DFT results

Calculations on hexagonal Ti$_{3}$Rh$_{2}$In$_{3}$ (P$\bar{6}$2m) with r2SCAN yield a shear modulus of 62.8 GPa, a Young's modulus of 163 GPa, a Poisson ratio of 0.30, a density of 8.19 g/cm³, a hydrostatic bulk modulus of 135 GPa and a universal anisotropy index of 0.03. Calculations on cubic NiPdZnIn (F$\bar{4}$3m) with r2SCAN yield a reflectance (450 nm) of 45 %, a reflectance (550 nm) of 49 %, a reflectance (633 nm) of 43 % and a reflectance (650 nm) of 46 %. With r2SCAN, we obtain for Na2CdSi2O6 (Pmn21) a mean electron effective mass of 0.47 electron masses. Calculations on Co2PdPtSi2 (P4mm) with r2SCAN yield a mean Bader charge (Co) of -0.30 e, a mean Bader charge (Pd) of -0.29 e, a mean Bader charge (Pt) of -0.79 e and a mean Bader charge (Si) of 0.84 e.